First-principles data

N_O in low-density a-InGaZnO4 (5.53 g/cm³), parent site O, CN = 4: Ga 1.88 Å, Zn 1.96 Å, Zn 2.03 Å, Zn 2.12 Å, Fermi level: CBM, references: ½N2, ½O2 by DFT (r2SCAN) (remark: a learned potential made the glass; not checked against measurements, and a related check on crystals missed; one site in one model; includes a lasting rearrangement of the glass) -> formation energy of the defect in the +1 charge state 4.75 eV